Calculated properties

MEAM (force field) predicts that L12 FePd3 (Pm-3m) has a lowest zone-centre optic mode frequency (negative when imaginary) of 122.8 cm⁻¹.
HSE06+D3 predicts that monoclinic AlCl6Sc (#5) (same cell size and shape as YAlCl6) has a lowest zone-centre optic mode frequency (negative when imaginary) of 86.37 cm⁻¹.
PBEsol gives orthorhombic Al5Ru (#47) a lowest zone-centre optic mode frequency (negative when imaginary) of 132.7 cm⁻¹.
PET-MAD-S 1.6 (machine-learned potential) predicts that tetragonal SSeTe2Zn4 (#111) has a lowest zone-centre optic mode frequency (negative when imaginary) of 63.34 cm⁻¹, a directionally averaged lattice thermal conductivity κL at room temperature of 12.90 W m-1 K-1, a phonon thermal conductivity perpendicular to the c-axis at room temperature of 13.09 W m-1 K-1, a phonon thermal conductivity along the c-axis at room temperature of 12.54 W m-1 K-1 and an orientation-averaged phonon thermal conductivity at room temperature for isotopically pure material of 13.49 W m-1 K-1.
GFN1-xTB (tight binding) gives monoclinic Mo2S2Se4W (#8) a lowest zone-centre optic mode frequency (negative when imaginary) of 81.08 cm⁻¹.
PBEsol gives hexagonal AgC2Hf4S (#187) a lowest zone-centre optic mode frequency (negative when imaginary) of 54.38 cm⁻¹, a phonon resistivity ρph perpendicular to c at room temperature of 35.62 μΩ·cm, a phonon contribution to the c-axis resistivity at room temperature of 85.04 μΩ·cm, a λep of 0.616 and a mean free path le of conduction electrons at room temperature of 4.380 nm.
PBEsol predicts that rhombohedral GaIn4N4Sb (#160) has a lowest zone-centre optic mode frequency (negative when imaginary) of 20.66 cm⁻¹.
r²SCAN gives triclinic AsAu2InS4 (#1) a lowest zone-centre optic mode frequency (negative when imaginary) of 30.15 cm⁻¹ and an orientationally averaged refractive index in the long-wavelength limit of 2.569.
PET-MAD-S 1.6 (machine-learned potential) predicts that trigonal LaP2Pd2Sr (#164) has a lowest zone-centre optic mode frequency (negative when imaginary) of 79.69 cm⁻¹.
PBEsol predicts that tetragonal SbSrTi (#139) (same cell size and shape as SrScSb) has a lowest zone-centre optic mode frequency (negative when imaginary) of 52.97 cm⁻¹.
PET-MAD-S 1.6 (machine-learned potential) gives orthorhombic Bi3Ga3InP (#38) (remark: metallic, and in good metals electrons carry most of the heat; the lattice part leaves out scattering by electrons, so may be too high) a lowest zone-centre optic mode frequency (negative when imaginary) of 16.59 cm⁻¹, a directionally averaged lattice thermal conductivity κL at room temperature of 1.529 W m-1 K-1 and an orientation-averaged phonon thermal conductivity at room temperature for isotopically pure material of 1.533 W m-1 K-1.
LDA predicts that rhombohedral Sb3Te2 (#166) has a lowest zone-centre optic mode frequency (negative when imaginary) of 54.74 cm⁻¹.
r²SCAN gives Li2YAlSeS3 (Pm) a lowest zone-centre optic mode frequency (negative when imaginary) of 83.62 cm⁻¹, a mean high-frequency relative permittivity of 5.705 and an orientationally averaged refractive index in the long-wavelength limit of 2.389.
HSE06 predicts that CaBi2O6 (P-31m) (+0.5% biaxial strain in the (0001) plane) has a lowest zone-centre optic mode frequency (negative when imaginary) of 80.39 cm⁻¹.
SevenNet-l3i5 (machine-learned potential) predicts that trigonal GeSiSn (#156) (+2% equibiaxial strain in (0001), other strain components zero) has a lowest zone-centre optic mode frequency (negative when imaginary) of 49.67 cm⁻¹.
PET-OMat-S (machine-learned potential) predicts that tetragonal Al2Cu3In (#123) has a lowest zone-centre optic mode frequency (negative when imaginary) of 63.53 cm⁻¹.
MACE-MPA-0 (machine-learned potential) gives rhombohedral BiLa6Se12 (#148) a lowest zone-centre optic mode frequency (negative when imaginary) of -65.81 cm⁻¹.
r²SCAN+D3(BJ) predicts that rhombohedral F2ILa (#166) has a lowest zone-centre optic mode frequency (negative when imaginary) of 39.85 cm⁻¹.
HSE06 predicts that IrNi2ZnB (P4/mmm) has a lowest zone-centre optic mode frequency (negative when imaginary) of 98.47 cm⁻¹.
r²SCAN+D3(BJ) gives chalcopyrite copper aluminium disulphide (#122) a lowest zone-centre optic mode frequency (negative when imaginary) of 82.01 cm⁻¹, a mean high-frequency relative permittivity of 6.018, an orientationally averaged refractive index in the long-wavelength limit of 2.453 and a birefringence (ne − no) of -0.020. Measurements on it find a refractive index of 2.4 (chalcopyrite).
SevenNet-l3i5 (machine-learned potential) gives hexagonal CuInTi (#194) a lowest zone-centre optic mode frequency (negative when imaginary) of 60.79 cm⁻¹.
PBEsol predicts that monoclinic Se3Ta2 (#11) (biaxially strained by -3% in the (010) plane) has a lowest zone-centre optic mode frequency (negative when imaginary) of 82.44 cm⁻¹.
r²SCAN predicts that tetragonal AgGe2LiSr (#119) (same cell size and shape as SrAgCuGe2) has a lowest zone-centre optic mode frequency (negative when imaginary) of 81.96 cm⁻¹.
HSE06 predicts that CrB-type molybdenum monoboride has a lowest zone-centre optic mode frequency (negative when imaginary) of 204.7 cm⁻¹.
r²SCAN predicts that Mn3Si (Fm-3m) (-3.6% uniaxial strain along [001], other dimensions held) (remark: doubtful) has a lowest zone-centre optic mode frequency (negative when imaginary) of 289.1 cm⁻¹.
PET-OMat-S (machine-learned potential) gives rhombohedral GeNiO3 (#161) (same cell size and shape as NiSnO3) a lowest zone-centre optic mode frequency (negative when imaginary) of 94.19 cm⁻¹.
PBEsol gives Pd4Se (P-421c) a lowest zone-centre optic mode frequency (negative when imaginary) of 67.23 cm⁻¹.
PET-MAD-S 1.6 (machine-learned potential) gives orthorhombic Hg4SSe4Zn (#44) (same cell size and shape as ZnCd4SSe4) a lowest zone-centre optic mode frequency (negative when imaginary) of 11.39 cm⁻¹.
PBEsol gives orthorhombic Al2Ga2N3P (#35) a lowest zone-centre optic mode frequency (negative when imaginary) of 147.7 cm⁻¹.
PBEsol predicts that rhombohedral InSSc2 (#160) has a lowest zone-centre optic mode frequency (negative when imaginary) of 87.56 cm⁻¹, a phonon resistivity ρph perpendicular to c at room temperature of 22.49 μΩ·cm, a phonon contribution to the c-axis resistivity at room temperature of 48.20 μΩ·cm, a λep of 0.281 and a mean free path le of conduction electrons at room temperature of 7.556 nm.
HSE06 predicts that V2PdSi2 (Immm) has a lowest zone-centre optic mode frequency (negative when imaginary) of 127.0 cm⁻¹.
Stillinger-Weber (force field) gives Hg2ZnSeTe2 (Imm2) (-3.6% uniaxial strain along [100]) a lowest zone-centre optic mode frequency (negative when imaginary) of 45.47 cm⁻¹.